Calculated properties

Q: What does LAK on r2SCAN geometries give for an H atom (of a hydroxyl; nearest O at 0.976 and 1.96 Å; its O has In at 2.18 Å (which has 5 O), In at 2.18 Å (6 O), In at 2.39 Å (6 O)) at interstitial H (charge +1; as a hydroxyl; nearest metals In at 2.5 Å, In at 2.6 Å, In at 2.7 Å, Ga at 2.8 Å and Ga at 2.8 Å) in amorphous In-Ga oxide (In:Ga = 1:1) (remark: such values missed their lab check, which had only other elements; a learned potential made the glass; includes a lasting rearrangement of the glass)?
A: The ²H quadrupole coupling C_Q (eQV_zz/h) is 0.261 MHz and the η (EFG) is 0.06.